a-InGaZnO$_4$ (cooling rate 270 K/ps), Ga atom (bonded to 4 O at 1.85 to 1.91 Å), defect-free quenched configuration #5 by LAK on r²SCAN geometries (remark: such values missed their lab check; a learned potential made the glass) => ⁷¹Ga quadrupole coupling constant (C_Q) 13.6 MHz